Computed values

Ta3Nb2Mo (Cmmm); DFT (LDA) (remark: doubtful: it includes the strain energy of another functional's geometry); formation energy referenced to the Cmmm phases of Nb5Mo and Ta5Mo -17.93 meV atom⁻¹